Formula  Symmetry  Case  Method  Strain energy [meV atom⁻¹]  Mean in-plane normal stress in the tension-positive convention [GPa]
SrCaHf2N4  P4mm  -0.8% biaxial strain in the (001) plane  r2SCAN+D3(BJ)  1.421  -1.786